Calculations on the reaction Hf(NEtMe)4 → Hf(NEtMe)3* + NEtMe* (dissociative adsorption) on bare α-quartz SiO2(0001), closed by siloxane bridges (in-plane supercell area 1.44 nm²) with HSE06-D3(BJ)//r2SCAN+rVV10 (remark: r2SCAN+rVV10 missed its lab check on barriers; another bond may react more easily; may be largely strain) yield an energy barrier of the reverse step of 0.04 eV.